Computed values

crystal & space group & theory & maximum PM-phase persistent d-shell moment [μB] & max. instantaneous d moment [μB] \\
\hline
La$_{2}$CoRhO$_{6}$ & R$\bar{3}$, rhombohedral & PBEsol+DMFT & 3.700 & 3.740 \\